{"compound": "amorphous In-Ga oxide (In:Ga = 1:1)", "system": "O atom (bonded to 2 In and 2 Ga; 3.89 Å from the defect) at an O vacancy holding two H (charge +2; as one H on metal and a hydroxyl; the missing O was bonded to 2 In and 2 Ga; nearest metals Ga at 2.0 Å, In at 2.3 Å, Ga at 2.3 Å, In at 3.0 Å and In at 3.3 Å)", "method": "HSE06 on r²SCAN geometries", "remark": "such values missed their lab check; a learned potential made the glass", "C_Q(¹⁷O) [MHz]": -3.57}
{"compound": "amorphous In-Zn oxide (In:Zn = 2:1)", "system": "O atom (bonded to 4 In; 3.97 Å from the defect) at an O vacancy holding two H (charge 0; as two H on metals; the missing O was bonded to 2 In and 2 Zn; nearest metals Zn at 2.1 Å, In at 2.3 Å, In at 2.5 Å, In at 3.0 Å and Zn at 3.3 Å)", "method": "HSE06 on r²SCAN geometries", "remark": "such values missed their lab check; a learned potential made the glass; includes a lasting rearrangement of the glass", "C_Q(¹⁷O) [MHz]": 1.96}
{"compound": "a-Ga2O3", "system": "O atom (neighbours Ga at 1.82 Å (which has 4 O), Ga at 1.86 Å (4 O), Ga at 2.13 Å (5 O); 3.87 Å from the defect) at an O vacancy holding one H (charge -1; as H on metal; the missing O was bonded to 3 Ga; nearest metals Ga at 1.7 Å, Ga at 1.9 Å, Ga at 2.1 Å, Ga at 3.1 Å and Ga at 3.3 Å)", "method": "DFT (r2SCAN)", "remark": "such values missed their lab check; a learned potential made the glass; metals trap two of the electrons; includes a lasting rearrangement of the glass", "C_Q(¹⁷O) [MHz]": 4.14, "EFG asymmetry parameter η": 0.79}
{"compound": "amorphous ternary oxide containing indium and gallium in a mole ratio of 1 to 2", "system": "O atom (bonded to 1 In and 3 Ga; 3.84 Å from the defect) at an O vacancy holding one H (charge +1; as H on metal; the missing O was bonded to 3 In and 1 Ga; nearest metals Ga at 1.9 Å, In at 2.1 Å, In at 2.3 Å, In at 2.7 Å and In at 3.6 Å)", "method": "DFT (r2SCAN)", "remark": "such values missed their lab check; a learned potential made the glass", "C_Q(¹⁷O) [MHz]": -2.67, "EFG asymmetry parameter η": 0.20}
{"compound": "amorphous ternary oxide containing gallium and zinc in a mole ratio of 1 to 5", "system": "O atom (bonded to 4 Zn at 1.96 to 2.01 Å), defect-free quenched configuration #5", "method": "HSE06 on r²SCAN geometries", "remark": "such values missed their lab check; a learned potential made the glass", "C_Q(¹⁷O) [MHz]": 1.02}
{"compound": "amorphous In-Ga-Zn oxide (In:Ga:Zn = 5:1:6)", "system": "O atom (bonded to 2 In and 2 Zn; 3.96 Å from the defect) at two interstitial H from a split H2 (charge 0; as one H on metal and a hydroxyl; the metals nearest to either H are Zn at 1.7 Å, Zn at 1.8 Å, In at 2.7 Å, Zn at 2.7 Å and Zn at 2.7 Å)", "method": "LAK on r²SCAN geometries", "remark": "such values missed their lab check; a learned potential made the glass", "C_Q(¹⁷O) [MHz]": 3.00}
{"compound": "amorphous mixed oxide of indium, gallium and zinc in the atomic proportions 1:3:6", "system": "O atom (bonded to 4 Zn; 3.51 Å from the defect) at an O vacancy holding one H (charge -1; as H on metal; the missing O was bonded to 1 Ga and 3 Zn; nearest metals Zn at 1.5 Å, Ga at 1.7 Å, Zn at 2.0 Å, Zn at 2.3 Å and Ga at 3.5 Å)", "method": "DFT (r2SCAN)", "remark": "such values missed their lab check; a learned potential made the glass; metals trap two of the electrons, and in HSE06 such forms are almost never as stable as charge +1", "C_Q(¹⁷O) [MHz]": 2.03, "EFG asymmetry parameter η": 0.14}
{"compound": "amorphous mixed oxide of indium, gallium and zinc in the atomic proportions 2:1:2", "system": "O atom (bonded to 2 In and 1 Ga; 3.16 Å from the defect) at an O vacancy (charge +2; the missing O was bonded to 1 In, 1 Ga and 1 Zn; nearest metals Ga at 1.9 Å, Zn at 2.0 Å, In at 2.6 Å, Ga at 3.3 Å and Ga at 3.3 Å)", "method": "DFT (r2SCAN)", "remark": "such values missed their lab check; a learned potential made the glass; includes a lasting rearrangement of the glass", "C_Q(¹⁷O) [MHz]": 5.09, "EFG asymmetry parameter η": 0.51}
{"compound": "amorphous In-Ga-Zn oxide (In:Ga:Zn = 2:1:3)", "system": "O atom (bonded to 2 In and 1 Zn; 2.67 Å from the defect) at an O vacancy holding one H (charge +1; as H on metal; the missing O was bonded to 3 In; nearest metals In at 2.1 Å, In at 2.2 Å, In at 2.6 Å, Ga at 2.7 Å and Ga at 3.2 Å)", "method": "LAK on r²SCAN geometries", "remark": "such values missed their lab check; a learned potential made the glass", "C_Q(¹⁷O) [MHz]": 4.84}
{"compound": "a-In2O3", "system": "O atom (bonded to 3 In at 2.05 to 2.09 Å), defect-free quenched configuration #6", "method": "HSE06 on r²SCAN geometries", "remark": "such values missed their lab check; a learned potential made the glass", "C_Q(¹⁷O) [MHz]": 4.87}
{"compound": "amorphous mixed oxide of indium, gallium and zinc in the atomic proportions 3:1:2", "system": "O atom (neighbours Ga at 1.87 Å (which has 4 O), In at 2.10 Å (5 O), In at 2.21 Å (6 O); 2.52 Å from the defect) at an O vacancy with one H 2.8 Å away (charge -1; as H on metal; the missing O was bonded to 2 In, 1 Ga and 1 Zn; the metals nearest to the vacant site are In at 1.5 Å, In at 2.1 Å, Zn at 2.2 Å, Ga at 2.2 Å and Ga at 3.4 Å)", "method": "DFT (r2SCAN)", "remark": "such values missed their lab check; a learned potential made the glass; metals trap two of the electrons, and in HSE06 such forms are almost never as stable as charge +1", "C_Q(¹⁷O) [MHz]": 4.80, "EFG asymmetry parameter η": 0.50}
{"compound": "amorphous mixed oxide of indium, gallium and zinc in the atomic proportions 1:4:1", "system": "O atom (bonded to 1 In and 2 Ga at 1.80 to 2.31 Å), defect-free quenched configuration #6", "method": "HSE06 on r²SCAN geometries", "remark": "such values missed their lab check; a learned potential made the glass; the sign means little, as η is near 1", "C_Q(¹⁷O) [MHz]": -5.45}
{"compound": "amorphous In-Ga-Zn oxide (In:Ga:Zn = 3:1:1)", "system": "O atom (bonded to 2 In and 1 Zn at 1.89 to 2.09 Å), defect-free, quenched sample 8", "method": "HSE06 on r²SCAN geometries", "remark": "such values missed their lab check; a learned potential made the glass", "C_Q(¹⁷O) [MHz]": 4.67}
{"compound": "amorphous ternary oxide containing indium and gallium in a mole ratio of 2 to 1", "system": "O atom (bonded to 4 In; 3.26 Å from the defect) at an O vacancy holding two H (charge 0; as two H on metals; the missing O was bonded to 4 In; nearest metals In at 2.2 Å, In at 2.2 Å, In at 2.3 Å, In at 2.4 Å and Ga at 3.7 Å)", "method": "LAK on r²SCAN geometries", "remark": "such values missed their lab check; a learned potential made the glass", "C_Q(¹⁷O) [MHz]": 1.90}
{"compound": "amorphous In-Ga-Zn oxide (In:Ga:Zn = 2:3:1)", "system": "O atom (bonded to 1 In, 2 Ga and 1 Zn at 1.85 to 2.33 Å), defect-free, quenched sample 4", "method": "HSE06 on r²SCAN geometries", "remark": "such values missed their lab check; a learned potential made the glass", "C_Q(¹⁷O) [MHz]": 2.70}
{"compound": "amorphous ternary oxide containing indium and zinc in a mole ratio of 5 to 1", "system": "O atom (bonded to 4 In; 3.09 Å from the defect) at interstitial H (charge -1; as a hydroxyl; nearest metals In at 2.5 Å, In at 2.6 Å, In at 2.6 Å, In at 2.8 Å and In at 2.9 Å)", "method": "LAK on r²SCAN geometries", "remark": "such values missed their lab check; a learned potential made the glass; it may ionize in a larger cell; metals trap two of the electrons, and in HSE06 such forms are almost never as stable as charge +1", "C_Q(¹⁷O) [MHz]": 2.80}
{"compound": "amorphous mixed oxide of indium, gallium and zinc in the atomic proportions 1:3:2", "system": "O atom (bonded to 2 Ga and 1 Zn; 3.05 Å from the defect) at an O vacancy (charge 0; the missing O was bonded to 1 In and 2 Zn; nearest metals Zn at 1.8 Å, In at 1.8 Å, Zn at 1.8 Å, In at 3.4 Å and In at 3.4 Å)", "method": "LAK on r²SCAN geometries", "remark": "such values missed their lab check; a learned potential made the glass", "C_Q(¹⁷O) [MHz]": 5.24}
{"compound": "amorphous ternary oxide containing indium and zinc in a mole ratio of 1 to 1", "system": "O atom (bonded to 3 In and 1 Zn; 2.71 Å from the defect) at an O vacancy holding two H (charge +2; as one H on metal and a hydroxyl; the missing O was bonded to 3 In; nearest metals In at 1.9 Å, In at 2.3 Å, In at 2.7 Å, Zn at 3.3 Å and Zn at 3.4 Å)", "method": "LAK on r²SCAN geometries", "remark": "such values missed their lab check; a learned potential made the glass; includes a lasting rearrangement of the glass", "C_Q(¹⁷O) [MHz]": -2.00}
{"compound": "amorphous mixed oxide of indium, gallium and zinc in the atomic proportions 1:2:1", "system": "O atom (bonded to 1 In and 2 Ga; 3.68 Å from the defect) at an O vacancy with one H 2.4 Å away (charge -1; as H on metal; the missing O was bonded to 3 Ga; the metals nearest to the vacant site are Ga at 1.4 Å, Zn at 2.0 Å, Ga at 2.3 Å, Zn at 3.0 Å and Ga at 3.2 Å)", "method": "DFT (r2SCAN)", "remark": "such values missed their lab check; a learned potential made the glass; metals trap two of the electrons, and in HSE06 such forms are almost never as stable as charge +1", "C_Q(¹⁷O) [MHz]": 5.64, "EFG asymmetry parameter η": 0.53}
{"compound": "amorphous ternary oxide containing indium and gallium in a mole ratio of 3 to 1", "system": "O atom (bonded to 4 In at 2.11 to 2.28 Å), defect-free quenched configuration #6", "method": "DFT (r2SCAN)", "remark": "such values missed their lab check; a learned potential made the glass", "C_Q(¹⁷O) [MHz]": -1.27, "EFG asymmetry parameter η": 0.48}
{"compound": "amorphous In-Zn oxide (In:Zn = 1:5)", "system": "O atom (bonded to 1 In and 3 Zn at 1.93 to 2.15 Å), defect-free, quenched sample 3", "method": "HSE06 on r²SCAN geometries", "remark": "such values missed their lab check; a learned potential made the glass", "C_Q(¹⁷O) [MHz]": 1.60}
{"compound": "amorphous mixed oxide of indium, gallium and zinc in the atomic proportions 3:2:1", "system": "O atom (bonded to 2 In, 1 Ga and 1 Zn; 2.64 Å from the defect) at an O vacancy (charge +2; the missing O was bonded to 1 In and 2 Ga; nearest metals In at 2.3 Å, Ga at 2.3 Å, Ga at 2.4 Å, In at 2.9 Å and In at 3.4 Å)", "method": "LAK on r²SCAN geometries", "remark": "such values missed their lab check; a learned potential made the glass; includes a lasting rearrangement of the glass", "C_Q(¹⁷O) [MHz]": -3.16}
{"compound": "amorphous mixed oxide of indium, gallium and zinc in the atomic proportions 1:1:4", "system": "O atom (bonded to 1 In and 2 Zn; 2.94 Å from the defect) at an O vacancy holding one H (charge -1; as H on metal; the missing O was bonded to 1 Ga and 2 Zn; nearest metals Ga at 1.6 Å, Zn at 1.7 Å, Zn at 2.3 Å, Zn at 3.1 Å and Zn at 3.2 Å)", "method": "DFT (r2SCAN)", "remark": "such values missed their lab check; a learned potential made the glass; metals trap two of the electrons, and in HSE06 such forms are almost never as stable as charge +1", "C_Q(¹⁷O) [MHz]": 4.58, "EFG asymmetry parameter η": 0.03}
{"compound": "amorphous ternary oxide containing indium and gallium in a mole ratio of 1 to 5", "system": "O atom (bonded to 3 Ga at 1.88 to 1.92 Å), defect-free quenched configuration #6", "method": "HSE06 on r²SCAN geometries", "remark": "such values missed their lab check; a learned potential made the glass", "C_Q(¹⁷O) [MHz]": 6.72}